Computed values

At the DFT-PBEsol level, TiVN2 (No. 123) shows a transverse elastic wave velocity in the polycrystal of 5.586 km s⁻¹ and a θ_D from elastic constants of 892.3 K. According to PET-OMAD-S (machine-learned potential), a neutral vacancy on the Ge sublattice (site 1 of 4) in Ge5Si3 (No. 38) (supercell size: 48 atoms, chemical potential limit: Ge-rich) has a formation energy of 2.7 eV.